glassy In2O3, In atom (bonded to 7 O; 3.59 Å from the defect) at an O vacancy (charge 0; the missing O was bonded to 3 In; nearest metals In at 1.5 Å, In at 1.8 Å, In at 3.0 Å, In at 3.6 Å and In at 3.7 Å) by LAK on r²SCAN geometries (remark: such values missed their lab check, which had only other elements; a learned potential made the glass) => ¹¹⁵In quadrupole coupling C_Q (eQV_zz/h) -115 MHz
amorphous In-Ga-Zn oxide (In:Ga:Zn = 3:2:1), In atom (bonded to 6 O at 2.11 to 2.39 Å), defect-free, quenched sample 2 by r²SCAN with semicore states (remark: such values missed their lab check, which had only other elements; a learned potential made the glass) => ¹¹⁵In quadrupole coupling C_Q (eQV_zz/h) -161 MHz
InGaZnO4 in a low-density amorphous state at 4.75 g/cm³, In atom (bonded to 5 O at 2.08 to 2.20 Å), pristine structure from quench run 8 by r2SCAN (remark: such values missed their lab check, which had only other elements; a learned potential made the glass; the sign means little, as η is near 1) => ¹¹⁵In quadrupole coupling C_Q (eQV_zz/h) 127 MHz, asymmetry ηQ of the quadrupole coupling tensor 0.99
amorphous 1:3:6 indium-gallium-zinc oxide, In atom (neighbours O at 2.10, 2.12, 2.16, 2.19 and 2.35 Å; nearest metal Ga at 2.87 Å; 3.74 Å from the defect) at an O vacancy (charge +2; the missing O was bonded to 2 Ga and 1 Zn; nearest metals Ga at 1.8 Å, Zn at 2.0 Å, Ga at 2.7 Å, Zn at 3.0 Å and Zn at 3.5 Å) by r2SCAN (remark: such values missed their lab check, which had only other elements; a learned potential made the glass; includes a lasting rearrangement of the glass) => ¹¹⁵In quadrupole coupling C_Q (eQV_zz/h) -125 MHz, asymmetry ηQ of the quadrupole coupling tensor 0.67